orthorhombic ZnBeS2 [Pmn2_1] by r2SCAN => formation energy -1.08 eV per atom
orthorhombic Zn2SiS2 [Imm2] by r2SCAN => electronic contribution to the dielectric constant from r2SCAN 6.91
orthorhombic ZnBe2S3 [Fdd2] by r2SCAN => cell volume per atom 16.1 Å³ per atom
trigonal Re3Ru2OsB9 [P3m1] by HSE06 => computed electronic band gap 0.00 eV
Li3Bi3Te2O12 [Ia-3d] by r2SCAN => shear modulus μ 50 GPa, Young's modulus 131 GPa
Cs4SnO4 [P-421c] by r2SCAN => formation energy -1.57 eV per atom
monoclinic LiPd4O5 [P2/m] by r2SCAN => shear modulus μ 37 GPa, Young's modulus 103 GPa
BaLaThCu3Sb4 [Cc], temperature: 300, bands: hse06, carriers: holes, doping: 19 by phonons at Γ and the response to a field (r²SCAN+rVV10) => AMSET input static dielectric constant ε_0 28.1, effective polar phonon frequency in energy units 15 meV
trigonal V2Mo(01-11) [P-3m1] by r2SCAN => vacuum work function 4.82 eV
Ba3(AsO4)2 [R-3m], temperature: 300 by r2SCAN => largest eigenvalue of κ_lat (r2SCAN, phonon BTE, T = 300 K) 1.51 W/m-K, direction-averaged phonon thermal conductivity of the isotopically pure crystal at room temperature from the Boltzmann transport equation with r2SCAN 1.42 W/m-K, relative weight of four-phonon processes in the scattering of heat-conducting phonons at room temperature (r2SCAN Boltzmann transport) 23.3 %, phonon mean free path at 50% cumulative lattice thermal conductivity at room temperature (BTE, r2SCAN) 6.6 nm, κ_L along a at room temperature (BTE, r2SCAN) 1.37 W/m-K, component of the lattice thermal conductivity tensor along b at room temperature (DFT-r2SCAN, BTE) 1.37 W/m-K
monoclinic MgAl3SiP5 [P2_1] by r2SCAN => formation energy -0.65 eV per atom
rhombohedral molybdenum trioxide [R-3] by r2SCAN => K_0 34 GPa
monoclinic Sc4TiO8(010) [Cm] by r2SCAN => specific surface energy 0.95 J m⁻²
tetragonal Rb2Li2Mg3H4F6 [I4/mmm] by r²SCAN+rVV10 => total magnetic moment per atom 0.00 μB per atom
tetragonal InAl4N5 [I-4m2] by r2SCAN => shear modulus μ 107 GPa, Young's modulus 272 GPa
GeSiBr [P-3m1], temperature: 300, bands: hse06, carriers: electrons, doping: 19 by phonons at Γ and the response to a field (r²SCAN+rVV10) => AMSET input static dielectric constant ε_0 8.0, effective polar phonon frequency in energy units 15 meV
Li [Im-3m] by r2SCAN => total magnetic moment per atom 0.00 μB per atom
cubic potassium tetracyanozincate [Fd-3m] by r2SCAN => D_calc 1.68 g/cm³, formation energy with respect to competing phases 124 meV/atom, atomisation energy per atom 5.00 eV per atom; vs experiment: density = 1.647 g/cm³
orthorhombic Li4Si2H [Cmmm] by r2SCAN => cell volume per atom 13.0 Å³ per atom
cubic In3SnO6(111) [Ia-3] by r²SCAN+rVV10 => specific surface energy 0.68 J m⁻²
rhombohedral Nb3Mo4(21-37) [R-3m] by r2SCAN => vacuum work function 3.88 eV
CoNi3Be4 [Im-3m] by r2SCAN => electrical resistivity of a square nanowire 8 nm wide at room temperature (r2SCAN) 26.6 μΩ cm
Se9S [P3121], (10-10) surface by r²SCAN+rVV10 => VBM depth below vacuum 5.39 eV
tetragonal InPb [I4_1md] by r²SCAN, for the best-conducting or the mean polarisation => lowest plasmon energy for the most conductive or the average polarisation 11.75 eV